First-principles data

compound & system & functional & surface preparation energy (distortion to the adsorption geometry) [eV] & ΔE_def of the adsorbate [eV] & interaction energy (E_int) of the distorted fragments, adsorbate and surface [eV] & nonlocal dispersion contribution to the adsorption energy [eV] & zero-point vibrational energy difference upon adsorption [eV] & highest harmonic ν̃ of the adsorbate [1/cm] \\
\hline
H2O on alpha-cristobalite SiO2(101) bearing 4.9 surface F per nm² & coverage 0.61 per nm², intact & r2SCAN+rVV10 & 0.05 & 0.01 & -0.41 & -0.10 & 0.06 & 3885 \\